{"formula": "trigonal NiCoFe", "sg": "P3m1", "case": "using the RuCoNi cell parameters", "xc": "LDA", "density of states within about 0.2 eV of the Fermi level [states/eV per atom]": 1.297, "spin polarisation near the Fermi level [%]": -58.13, "largest spin moment on one atom [μB]": 2.478}
{"formula": "tetragonal NiFe7", "sg": "I4/mmm", "xc": "LDA", "density of states within about 0.2 eV of the Fermi level [states/eV per atom]": 1.338, "spin polarisation near the Fermi level [%]": -6.59, "largest spin moment on one atom [μB]": 2.185, "magnetocrystalline anisotropy (positive for an easy axis) [meV/atom]": -0.010, "magnetocrystalline anisotropy per volume (positive for an easy axis) [MJ/m³]": -0.160, "orbital moment of the most magnetic element [μB]": 0.034}